Simulation summary

Crystal; Space group; Case; Functional; Result
FeBaF6; C2/m, no. 12; -; r2SCAN+U; "average discharge voltage to a 1.5 V cutoff vs. Li metal 3.56 V; specific capacity Q for Li at potentials ≥ 1.5 V 349 mAh/g; ΔV/V (Li half-cell, discharged to 1.5 V) 9 %"
CoCrO7P; P2_1, no. 4; metal: Li, role: cathode; r2SCAN+U; "average discharge voltage to a 1.5 V cutoff vs. Li metal 3.16 V; specific capacity Q for Li at potentials ≥ 1.5 V 633 mAh/g; ΔV/V (Li half-cell, discharged to 1.5 V) 6 %"
FeCsF6; R-3, no. 148; -; r2SCAN+U; "average discharge voltage to a 1.5 V cutoff vs. Li metal 3.88 V; specific capacity Q for Li at potentials ≥ 1.5 V 443 mAh/g; ΔV/V (Li half-cell, discharged to 1.5 V) 10 %"
colquiriite-type CoCaLiF6; -; metal: Li, role: cathode; r2SCAN; "average discharge voltage to a 1.5 V cutoff vs. Li metal 3.38 V; specific capacity Q for Li at potentials ≥ 1.5 V 366 mAh/g; ΔV/V (Li half-cell, discharged to 1.5 V) 9 %"
Cu2SeS3; R-3, no. 148; metal: Li, role: cathode, start: crystal; r2SCAN+rVV10; "average discharge voltage to a 1.5 V cutoff vs. Li metal 2.10 V; specific capacity Q for Li at potentials ≥ 1.5 V 709 mAh/g; ΔV/V (Li half-cell, discharged to 1.5 V) 112 %"
elpasolite VNaK2F6; -; -; r2SCAN+U; "average discharge voltage to a 1.5 V cutoff vs. Li metal 1.61 V; specific capacity Q for Li at potentials ≥ 1.5 V 302 mAh/g; ΔV/V (Li half-cell, discharged to 1.5 V) 12 %"
FeLi2F6; P4_2/mnm, no. 136; -; r2SCAN+U; "average discharge voltage to a 1.5 V cutoff vs. Li metal 3.64 V; specific capacity Q for Li at potentials ≥ 1.5 V 584 mAh/g; ΔV/V (Li half-cell, discharged to 1.5 V) 14 %"
α-quartz-type FePO4; -; -; r2SCAN+U; "average discharge voltage to a 1.5 V cutoff vs. Li metal 2.70 V; specific capacity Q for Li at potentials ≥ 1.5 V 533 mAh/g; ΔV/V (Li half-cell, discharged to 1.5 V) 7 %; fraction of the capacity that full reduction of Fe could account for 100 %"
Fe2LiF6; P4_2nm, no. 102; -; r2SCAN+U; "average discharge voltage to a 1.5 V cutoff vs. Li metal 2.71 V; specific capacity Q for Li at potentials ≥ 1.5 V 576 mAh/g; ΔV/V (Li half-cell, discharged to 1.5 V) 17 %"
PbZrF8; Pc; metal: Li, role: cathode; r2SCAN; "average discharge voltage to a 1.5 V cutoff vs. Li metal 3.87 V; specific capacity Q for Li at potentials ≥ 1.5 V 238 mAh/g; ΔV/V (Li half-cell, discharged to 1.5 V) 29 %"
beta-Ti4Bi2O11; -; -; r2SCAN; "average discharge voltage to a 1.5 V cutoff vs. Li metal 2.43 V; specific capacity Q for Li at potentials ≥ 1.5 V 222 mAh/g; ΔV/V (Li half-cell, discharged to 1.5 V) 29 %"